Simulation summary

According to RPBE//r²SCAN+rVV10, gaseous AlF2(C2H5) (remark: only r2SCAN+rVV10 has a lab check's verdict) has a dimerisation energy (per dimer, negative if bound) of -1.44 eV. According to r²SCAN+rVV10, gaseous GaF(C2H5)2 has a dimerisation energy (per dimer, negative if bound) of -1.83 eV.